DFT results

* Ca2IrCuN (calcium iridium copper nitride) in P4/mmm, No. 123, neutral Cu self-interstitial, 30-atom cell: HSE average DOS within approximately ±0.4 eV of the Fermi level 0.299 states/eV per atom
* CaPtAs in Pmc21, Hf substituting for Ca (next to 4 As and 6 Pt), 1 in 8: r²SCAN a-axis lattice constant 4.290 Å, lattice constant b 8.634 Å, c 6.722 Å, mean dopant-site bond length (CN = 10) 2.949 Å, ΔV_atom/V_atom -2.611 %